{"compound": "digallium tritelluride", "space_group": "Cc, monoclinic", "method": "the study of doping limits (r²SCAN, against HSE06's band edges)", "n-type doping limit (E_CBM − EF) [eV]": 0.16, "p-type pinning energy relative to the VBM [eV]": -0.19}
{"compound": "Th2Au2Sn", "space_group": "P4/mbm, tetragonal", "method": "DFT (r2SCAN)", "theoretical band gap Eg [eV]": 0.0}
{"compound": "CrTe5", "space_group": "P2/m, monoclinic", "method": "r²SCAN+rVV10", "exfoliation energy per unit area [meV Å⁻²]": 23.4, "exfoliation energy excluding the vdW contribution [meV Å⁻²]": 7.95}
{"compound": "HfZr2C2", "space_group": "C2/c", "method": "DFT (r2SCAN)", "crystallographic density Dx [g/cm3]": 8.26, "energy above the convex hull of competing phases [meV atom⁻¹]": 54, "E_coh per atom [eV/atom]": 7.44, "N(EF) [per eV per atom]": 0.45}
{"compound": "RbK3Li12Si4O16", "space_group": "I4/m, tetragonal", "system": "(101) facet", "method": "DFT (r2SCAN)", "remark": "may be polar", "surface energy σ [J/m2]": 0.7}
{"compound": "Sr2LuRuO6 double perovskite", "system": "(111) facet", "method": "DFT (r2SCAN)", "surface energy σ [J/m2]": 1.3}
{"compound": "NiAs-type titanium arsenide", "space_group": "P63/mmc, hexagonal", "system": "(10-11) facet", "method": "r²SCAN+rVV10", "electron work function [eV]": 3.2}
{"compound": "α-iron sesquioxide", "observed": "ordered moment 5 μB (α, corundum, for Fe), saturation magnetisation 0.00314 T (α (hematite, corundum type), weak moment of canted antiferromagnet)", "method": "r²SCAN+rVV10", "maximum magnetic moment on an individual atom [Bohr magnetons]": 3.69, "μ0M [T]": 0.00, "energetic preference for ferromagnetism over the lowest-lying alternative ordering [meV per magnetic atom]": -407.9}
{"compound": "ordered ZnTe0.75Se0.25", "space_group": "I-42m, tetragonal", "method": "hybrid DFT (HSE06)", "theoretical smallest direct gap [eV]": 2.22}
{"compound": "LaNiZn", "space_group": "P-62m", "method": "r²SCAN+rVV10", "crystallographic density Dx [g/cm3]": 7.50, "energy above the convex hull of competing phases [meV atom⁻¹]": 8, "E_coh per atom [eV/atom]": 3.95, "N(EF) [per eV per atom]": 0.70}
{"compound": "ScZr2NbC4", "space_group": "Cmmm, orthorhombic", "method": "DFT (r2SCAN)", "average volume per atom [Å^3/atom]": 12}
{"compound": "MgCdZn2O4", "space_group": "Pm", "system": "(100) surface", "method": "DFT (r2SCAN)", "surface energy σ [J/m2]": 1.0}